Q: What does rev-vdW-DF2 give for Mo(C<sub>6</sub>H<sub>6</sub>)<sub>2</sub>* dissociation into Mo(C<sub>6</sub>H<sub>6</sub>)* and C<sub>6</sub>H<sub>6</sub>* on Mo(321) (remark: close to its periodic image, so may depend on the cell's size; the barrier may be too low, as DFT didn't follow the whole path; DFT didn't follow the whole path; an earlier saddle may be higher)?
A: The breaking Mo-C bond distance at the TS is 3.69 Å, the imaginary frequency of the transition state (magnitude, rigid slab) is 57 1/cm, the net atomic Bader charges summed over the adsorbate in the transition state is -1.99 e and the zero-point energy correction to the forward activation energy is 0.02 eV.

Task: estimate the rev-vdW-DF2 result for the fragmentation of adsorbed Mo(CO)3 into Mo(CO)2 and CO adspecies on Si-terminated Mo5Si3(110) (remark: the saddle has no imaginary mode on a rigid slab; the barrier may be too low, as DFT didn't follow the whole path).
Answer: breaking Mo-C bond distance at the TS 4.96 Å, net atomic Bader charges summed over the adsorbate in the transition state -0.55 e and zero-point energy correction to the forward activation energy 0.00 eV